Computed values

BaYbCdP2 [Cmc21]
functional: r2SCAN+rVV10
permittivity at 633 nm (ε1): 12
permittivity at 633 nm (ε2): 3.1

orthorhombic PaRuB4 [Cmmm, #65]
functional: DFT (r2SCAN)
permittivity at 633 nm (ε1): 7.9
permittivity at 633 nm (ε2): 17

hexagonal Ti5Ga4 [P63/mcm, #193]
functional: DFT (r2SCAN)
permittivity at 633 nm (ε1): -0.25
permittivity at 633 nm (ε2): 18

tetragonal Hf4MnIr3 [I4/mmm, #139]
functional: DFT (r2SCAN)
permittivity at 633 nm (ε1): 8.3
permittivity at 633 nm (ε2): 22

CaLaRhAu [Amm2]
functional: DFT (r2SCAN)
permittivity at 633 nm (ε1): -2.4
permittivity at 633 nm (ε2): 20

Sr2Rh4ZnAs3 [P-4m2]
functional: DFT (r2SCAN)
permittivity at 633 nm (ε1): -0.47
permittivity at 633 nm (ε2): 15

orthorhombic Ba3Pt2Ga9 [Immm, #71]
functional: DFT (r2SCAN)
permittivity at 633 nm (ε1): -2.0
permittivity at 633 nm (ε2): 22

AuAsTe2 [P4/mmm]
functional: r2SCAN+rVV10
permittivity at 633 nm (ε1): -21
permittivity at 633 nm (ε2): 19

tetragonal ZrIn [I41/amd, #141]
functional: DFT (r2SCAN)
permittivity at 633 nm (ε1): 2.5
permittivity at 633 nm (ε2): 20

orthorhombic Ti3Mo2Ir [Cmmm, #65]
functional: DFT (r2SCAN)
permittivity at 633 nm (ε1): -0.96
permittivity at 633 nm (ε2): 28

C14 FeBe2 [P63/mmc, #194]
functional: DFT (r2SCAN)
permittivity at 633 nm (ε1): -2.2
permittivity at 633 nm (ε2): 23

hexagonal Zr3Rh2AuZn3 [P-62m, #189]
functional: DFT (r2SCAN)
permittivity at 633 nm (ε1): 4.7
permittivity at 633 nm (ε2): 26

MgNiBN [P4/nmm]
functional: DFT (r2SCAN)
permittivity at 633 nm (ε1): 7.5
permittivity at 633 nm (ε2): 10

orthorhombic Sr2Au3In2 [Cmcm, #63]
functional: DFT (r2SCAN)
permittivity at 633 nm (ε1): -5.3
permittivity at 633 nm (ε2): 13

monoclinic PdTeSe4 [C2/m, #12]
functional: r2SCAN+rVV10
permittivity at 633 nm (ε1): 15
permittivity at 633 nm (ε2): 26

trigonal TaNbCS2 [P3m1, #156]
functional: r2SCAN+rVV10
permittivity at 633 nm (ε1): 7.9
permittivity at 633 nm (ε2): 3.5

tetragonal Sm2CdGe2 [P4/mbm, #127]
functional: DFT (r2SCAN)
permittivity at 633 nm (ε1): 14
permittivity at 633 nm (ε2): 20

tetragonal VCoRu2 [P4/mmm, #123]
functional: DFT (r2SCAN)
permittivity at 633 nm (ε1): -11
permittivity at 633 nm (ε2): 55

orthorhombic Ba2MgIn3 [Fmmm, #69]
functional: DFT (r2SCAN)
permittivity at 633 nm (ε1): -4.4
permittivity at 633 nm (ε2): 13

hexagonal TaRuGa [P-62m, #189]
functional: DFT (r2SCAN)
permittivity at 633 nm (ε1): 25
permittivity at 633 nm (ε2): 30

La3IrS2 [I4/mmm]
functional: r2SCAN+rVV10
permittivity at 633 nm (ε1): 4.5
permittivity at 633 nm (ε2): 6.6

orthorhombic NbRuB [Pmma, #51]
functional: DFT (r2SCAN)
permittivity at 633 nm (ε1): 15
permittivity at 633 nm (ε2): 34

tetragonal Sc2ZrP2 [P4/mbm, #127]
functional: DFT (r2SCAN)
permittivity at 633 nm (ε1): 7.0
permittivity at 633 nm (ε2): 16

BaYNiO4 [I4mm]
functional: r2SCAN+U
permittivity at 633 nm (ε1): 2.7
permittivity at 633 nm (ε2): 2.0

tetragonal CaPt3Ga4 [P4/mmm, #123]
functional: DFT (r2SCAN)
permittivity at 633 nm (ε1): -13
permittivity at 633 nm (ε2): 8.7

cubic IrO2 [Pa-3, #205]
functional: DFT (r2SCAN)
permittivity at 633 nm (ε1): 0.29
permittivity at 633 nm (ε2): 5.2

tetragonal Sc4Pd15In [P4/mmm, #123]
functional: DFT (r2SCAN)
permittivity at 633 nm (ε1): 18
permittivity at 633 nm (ε2): 24

orthorhombic KPdBrF2 [Cmcm, #63]
functional: DFT (r2SCAN)
permittivity at 633 nm (ε1): -3.3
permittivity at 633 nm (ε2): 1.9

trigonal Sr3Pd4Sn2As2 [P-3m1, #164]
functional: DFT (r2SCAN)
permittivity at 633 nm (ε1): -5.1
permittivity at 633 nm (ε2): 9.2

tetragonal LaPt2CuZn [I-4m2, #119]
functional: DFT (r2SCAN)
permittivity at 633 nm (ε1): -0.22
permittivity at 633 nm (ε2): 14

Nb5AlSb2 [I4/mcm]
functional: DFT (r2SCAN)
permittivity at 633 nm (ε1): 0.27
permittivity at 633 nm (ε2): 23

trigonal Sr2Ni3CuGe2 [P3m1, #156]
functional: DFT (r2SCAN)
permittivity at 633 nm (ε1): -2.5
permittivity at 633 nm (ε2): 9.2